Computed values

Rb4BiSnI3 in R3m
functional: hybrid DFT (HSE06)
calculated electronic band gap: 0.43 eV

Rb2Cd2O3 in P21/c, start: HSE06
functional: derived from G0W0 from HSE06
G0W0 correction to the HSE06 band gap: 0.74 eV